Ti2CN in R-3m, (10-10) face, 4.3-Å-thick slab by DFT (PBEsol) -> electronic density of states near the Fermi level (within about 0.2 eV) 0.566 states/eV per atom
NbSi4C5 in Cm, P substituting for C (next to 4 Si), 1 in 25 by DFT (PBEsol) -> energy of substitution 0.79 eV
MgHg3Zn2S6 in P3m1, neutral S self-interstitial, 36-site supercell by DFT (PBE) -> calculated largest Eg near the Fermi energy 0.405 eV, calculated gap between the highest occupied and lowest unoccupied levels 0.405 eV
ordered Sc0.8In0.2N in Immm by rev-vdW-DF2 (remark: doubtful: it includes the strain energy of another functional's geometry) -> ΔEf -1.71 eV atom⁻¹